| Formula | Space group | Case | Functional | Density of states within about 0.2 eV of the Fermi level [states/eV per atom] |
|---|---|---|---|---|
| VW8 | I4/mmm | (110) surface, 6.6 Å film | HSEsol | 0.692 |